Calculated properties

DFT (PBEsol) run on Cu2Al3 in P-3m1, Co dopant on a Cu site (CoCu), 1 out of 12 (remark: doubtful) finished: substitution energy E_sub = -1.6 eV
SOGGA run on Sn12Ge29As in Cm finished: mean density of states in a window of roughly ±0.4 eV centred on E_F = 0.145 states/eV per atom
DFT-LDA run on KCrSeTe in R3m, (11-20) face, thickness t = 7.9 Å finished: maximum site-projected spin moment = 3.584 Bohr magnetons
PET-MAD-S 1.6 (machine-learned potential) run on ordered AgTe0.5S0.5 in Cmc21 finished: lowest optical-branch frequency at the BZ center (negative for an imaginary mode) = 24.80 cm⁻¹
DFT-LDA run on ordered MnCoSi0.5Ge0.5 in P-6m2 finished: mean density of states in a window of roughly ±0.2 eV centred on E_F = 0.858 states/eV per atom, DOS spin polarization near E_F = -20.29 %, maximum site-projected spin moment = 2.091 Bohr magnetons
rVV10 run on La2GeI2 in P-3m1, two-dimensional structure, 2-layer finished: cleavage energy E_cl = 0.3 J m⁻²
PET-MAD-S 1.6+D3(BJ) (machine-learned potential) run on Al7GeC4O4 in Cm, two solute atoms near each other finished: pair binding energy (negative = bound) = -0.048 eV
r2SCAN+SOC run on La2Rh3ZnP4 in P-4m2, neutral P vacancy (site 2 of 3), 30-atom cell finished: mean density of states in a window of roughly ±0.4 eV centred on E_F = 0.388 states/eV per atom